1. Ba2PtZnN (space group P4/mmm): SevenNet-l3i5 (machine-learned potential) energy of formation -0.50 eV per atom
2. MoN (space group P63/mmc), +1.2% biaxial strain in the (11-20) plane: DFT (r2SCAN) (remark: without LO-TO splitting) top optical phonon 578 cm⁻¹
3. tetragonal BaMg4Ga2Si (space group P4/mmm, tetragonal): hybrid DFT (HSE06) theoretical band gap 0.00 eV
4. monoclinic ordered Bi2Se0.5S1.5Te (space group Pm, monoclinic): OFR2 mean electron mass 0.18 electron masses
5. cubic Mg3BeTe4 (space group P-43m, cubic): DFT (r2SCAN) theoretical smallest direct gap 2.997 eV
6. tetragonal Au2CuIn (space group I4/mmm, tetragonal): hybrid DFT (HSE06) lowest optical phonon at the zone centre (negative if imaginary) 65.99 cm⁻¹
7. tetragonal Rb2CdZrO4 (space group I-4, tetragonal), constrained to the K2CdZrO4 lattice: DFT (r2SCAN) theoretical band gap 3.41 eV
8. BaPt3Ag2 (space group P6/mmm): HSEsol volume 19.6 Å³ per atom